Computed values

Compound  Space group  Case  Theory  Remark  Result
HfO2  Pca21  N on O's site, on the O site with 3 Hf neighbours at a mean 2.10 Å, net spin 0 μB at charge +1 and 1 μB at charge 0  DFT-HSE06  a lower electronic state was found; one vibration describes it poorly; such values missed their lab check  SHR in charge state +1, from the geometry of charge state 0 36; effective vibrational quantum ħΩ at charge +1 along the generalized coordinate Q between charge states +1 and 0 57 meV; SHR in charge state 0, from the geometry of charge state +1 110; effective vibrational quantum ħΩ at charge 0 along the generalized coordinate Q between charge states +1 and 0 37 meV
(101) surface of α-cristobalite SiO₂ with 4.9 Q³ silanols/nm²  -  band of the C-C stretch of CH bonded to two C and Ru (mixed with the bend of CH bonded to two C and Ru; the higher in wavenumber of 2 such; 2 modes per cell) at the reacting site before the step O-Ru(C5H5)* + H2O + H2O → O-Ru(OH)* + CpH + H2O (earlier: RuCp2 binds at O-H and loses Cp as CpH), 1.6 nm² cell  r²SCAN+rVV10  not checked against measurements  IR intensity per cell from the dynamic dipole normal to the surface 0.6 km/mol
β-Si3N4(0001) with 6.0 NH2 and 6.0 NH per nm²  -  band of the antisymmetric N-H stretch of weakly hydrogen-bonded NH2 bonded to Hf and Si (mixed with the N-H stretch of weakly hydrogen-bonded NH bonded to two Si; one mode per cell) at the reacting site after the step N-H* + Hf(NMe2)4 → N-Hf(NMe2)3* + HNMe2, 1.5 nm² cell  rev-vdW-DF2  the product may have lower forms  d_avg of the bonds involved in the stretching mode 1.026 Å
gaseous Nb(NtBu)F2  -  name: (tert-butylimido)difluoroniobium  binary-encounter-Bethe (BEB) theory on G0W0 levels//ωB97X-D3(BJ)  not checked against measurements  total electron-impact ionization cross section at 10 eV 0.214 Å²; total electron-impact ionization cross section at 12 eV 0.816 Å²; total electron-impact ionization cross section at 15 eV 2.47 Å²; total electron-impact ionization cross section at 20 eV 6.89 Å²; total electron-impact ionization cross section at 30 eV 13.3 Å²; total electron-impact ionization cross section at 50 eV 18.9 Å²
N on O's site near the interface of SiO2 on the polar faces of 4H-SiC  -  0.9 Å into the amorphous SiO2 from interface 1, the Si face, (0001), of 4H-SiC against SiO2, at a site bonded to 2 Si  TASK  one site in one model; one charge is only metastable; its rebonding leaves an atom further out short of a bond; not converged with the cell's size; the same calculation in HSE06 missed its lab check  +2/+1 trap level above the valence band edge of 4H-SiC -0.53 eV
β-Ga2O3  C2/m  Be on Ga's site next to C on O's site, charge +1, at a 4-fold site of Ga, 4-fold site of Ga and a 3-fold site of O, C1 symmetry  HSE06 at r²SCAN's lattice  -  length of the defect's C-O bond 1.265 Å; interatomic distance d_Be–O from the defect Be, averaged over 2 adjacent O atoms 1.530 Å
bare monoclinic ZrO2(-111)  -  C atom (in C12H10Co2O6; bonded to 3 C and Co) of reacted dicobalt hexacarbonyl tert-butylacetylene (rearranged), coverage 0.75 per nm²  r²SCAN on r²SCAN+rVV10 geometries  other products may be lower  ground-state Bader charge of C -0.08 e; net Bader charge of the core-ionized carbon atom, core-hole charge included -1.15 e; core-hole-induced increase in the adsorbate's Bader electron count (overestimates CT) 0.18
reaction MoO2(acac)2* → MoO(acac)2* + O* on Mo(321)  -  acac: acetylacetonate  harmonic transition-state theory on RPBE//rev-vdW-DF2  the barrier may be far too high, as the path may not begin at the reactant's lowest pose  log10 of the forward rate constant in s⁻¹ at 200 °C 7.9; log10 of the forward rate constant in s⁻¹ at 300 °C 9.0; log10 of the forward rate constant in s⁻¹ at 400 °C 9.7; log10 kb (s⁻¹ per site, unit coverages) at 300 °C 3.0
SiH₃SiH₂ adsorbed on the mixed nickel/silicon-terminated (111) face of NiSi already covered with 2.6 PF₃ species per square nanometer  -  1.16 nm² cell  optB88-vdW//rev-vdW-DF2  the same calculation in rev-vdW-DF2 missed its lab check on clean surfaces  reaction energy of formation from gaseous SiH₄ and gaseous H₂ -0.83 eV; change in adsorption energy relative to the clean surface (positive = weaker binding) 0.18 eV
hydroxylated α-Al₂O₃(0001) (15.3 bridging OH/nm²)  -  Al atom (in CH3AlClO3; bonded to C and Cl, and to 3 O of the surface) of the adsorbed product of the step O-AlMeCl* + O3 → O-AlCl(CH2-OOOH)* (earlier: AlMe2Cl monomer binds at O-H and loses Me as CH4), coverage 0.73 per nm²  PBEsol ΔSCF on r²SCAN+rVV10 geometries  not checked against measurements; the product may have lower forms  Al 2p3/2 core-level shift with respect to Al bound to 2 C and Cl in gaseous dimethylaluminum chloride -2.55 eV
a-InGaZnO₄ surface with an areal OH density of 6.9 × 10¹⁴ cm⁻²  -  reaction O-H* + ZrCp(NMe2)3 → O-Zr(C5H5)(NMe2)2* + HNMe2 (first ligand exchange), 1.16 nm² cell  r²SCAN+rVV10  one patch of a glass that a learned potential made  shift in the cell's dipole toward the vacuum after the step and purge of any gaseous product, referenced to the pre-step surface 0.41 e Å
Si/graphene (one Si atom, pristine free-standing sheet)  -  -  transition-state theory on RPBE-D3(0) on r²SCAN+rVV10 geometries  not checked against measurements; bonds of the sheet break open; the atom probably desorbs more easily than it passes; assumes that the spin changes freely; rough, by a factor of ten or more; no tunnelling  log10 of the rate constant in s⁻¹ for crossing the barrier through the sheet from the landing site at 25 °C -90.8; log10 of the rate constant in s⁻¹ for crossing the barrier through the sheet from the landing site at 400 °C -33.8